Computed values

gaseous OsF4, name: osmium tetrafluoride; CCSD(T)//ωB97X-D3(BJ) (remark: not checked against measurements); vertical detachment energy of the anion: 4.19 eV
gaseous NbO(NH2)3, name: triamidooxoniobium; B2GP-PLYP-D3(BJ)//ωB97X-D3(BJ) (remark: not checked against measurements); vertical detachment energy of the anion: 0.85 eV
gaseous AlH3(thf), name: trihydrido(tetrahydrofuran)aluminium; CCSD(T)//ωB97X-D3(BJ) (remark: not checked against measurements; the ion is at best metastable); vertical detachment energy of the anion (weakly bound fragments): 1.25 eV
gaseous CH2Br2, name: dibromomethane; ωB97M-V//ωB97X-D3(BJ) (remark: not checked against measurements; spin-contaminated); vertical detachment energy of the anion (weakly bound fragments): 3.60 eV
gaseous WOI, name: iodooxotungsten; PBE0-D3(BJ)//ωB97X-D3(BJ) (remark: not checked against measurements; a ground state's spin is unsure; probably a little low, as the bonds to iodine come out too short); vertical detachment energy of the anion: 1.77 eV
gaseous CF2=C=CF2, name: tetrafluoroallene; CCSD(T)//ωB97X-D3(BJ) (remark: not checked against measurements); vertical detachment energy of the anion: 1.89 eV
gaseous MoSF, name: fluorosulfidomolybdenum; B2GP-PLYP-D3(BJ)//ωB97X-D3(BJ) (remark: not checked against measurements; a ground state's spin is unsure; spin-contaminated); vertical detachment energy of the anion: 1.99 eV
gaseous SnMe3I, name: iodotrimethyltin; CCSD(T)//ωB97X-D3(BJ) (remark: not checked against measurements; probably a little low, as the bonds to iodine come out too short); vertical detachment energy of the anion: 1.85 eV
gaseous Hf(NCO)2, name: bis(isocyanato)hafnium; ωB97M-V//ωB97X-D3(BJ) (remark: not checked against measurements; spin-contaminated); vertical detachment energy of the anion: 1.53 eV
gaseous RuF3(OH), name: trifluoro(hydroxo)ruthenium; PBE0-D3(BJ)//ωB97X-D3(BJ) (remark: not checked against measurements); vertical detachment energy of the anion: 3.95 eV
gaseous Si(iBu)F3, name: trifluoro(isobutyl)silane; r2SCAN-D4//ωB97X-D3(BJ) (remark: not checked against measurements; the ion is at best metastable); vertical detachment energy of the anion: 1.74 eV
gaseous OsCl3, name: osmium trichloride; B2GP-PLYP-D3(BJ)//ωB97X-D3(BJ) (remark: not checked against measurements; includes a large, rough spin-orbit shift); vertical detachment energy of the anion: 3.04 eV
gaseous CoHF2, name: difluorohydridocobalt; B2GP-PLYP-D3(BJ)//ωB97X-D3(BJ) (remark: not checked against measurements; not a one-electron transition, so may not be a spectrum's first strong band); vertical detachment energy of the anion: 3.94 eV
gaseous CoCl2(NH2), name: amidodichlorocobalt; B2GP-PLYP-D3(BJ)//ωB97X-D3(BJ) (remark: not checked against measurements; not a one-electron transition, so may not be a spectrum's first strong band); vertical detachment energy of the anion: 4.07 eV
gaseous Mo(NtBu), name: (tert-butylimido)molybdenum; CCSD(T)//ωB97X-D3(BJ) (remark: not checked against measurements); vertical detachment energy of the anion: 1.02 eV
gaseous tBu-dad, name: 1,4-di-tert-butyl-1,4-diazabutadiene; PBE0-D3(BJ)//ωB97X-D3(BJ) (remark: not checked against measurements); vertical detachment energy of the anion: 0.68 eV
gaseous Mo(CO)(PH3), name: carbonyl(phosphine)molybdenum; PBE0-D3(BJ)//ωB97X-D3(BJ) (remark: not checked against measurements); vertical electron detachment energy of the rearranged anion: 2.00 eV
gaseous MnMe(CO)3, name: tricarbonyl(methyl)manganese; PBE0-D3(BJ)//ωB97X-D3(BJ) (remark: not checked against measurements; the double hybrid and the other functionals disagree); vertical detachment energy of the anion: 2.12 eV
gaseous H2S2, name: disulfane; CCSD(T)//ωB97X-D3(BJ) (remark: not checked against measurements); vertical detachment energy of the anion: 2.04 eV
gaseous Si(iPr)F3, name: trifluoro(isopropyl)silane; B2GP-PLYP-D3(BJ)//ωB97X-D3(BJ) (remark: not checked against measurements; the ion is at best metastable); vertical detachment energy of the anion: 1.59 eV
gaseous VO2F, name: fluorodioxovanadium; ωB97M-V//ωB97X-D3(BJ) (remark: not checked against measurements; unsure, as CCSD(T) disagrees; the double hybrid and the other functionals disagree); vertical detachment energy of the anion: 3.27 eV
gaseous ZrO, name: zirconium monoxide; B2GP-PLYP-D3(BJ)//ωB97X-D3(BJ) (remark: not checked against measurements); vertical detachment energy of the anion: 1.09 eV
gaseous RuI4, name: ruthenium tetraiodide; PBE0-D3(BJ)//ωB97X-D3(BJ) (remark: not checked against measurements; a ground state's spin is unsure; probably a little low, as the bonds to iodine come out too short); vertical detachment energy of the anion: 4.02 eV
gaseous C2F5I, name: pentafluoroiodoethane; CCSD(T)//ωB97X-D3(BJ) (remark: not checked against measurements; spin-contaminated); vertical detachment energy of the anion: 2.73 eV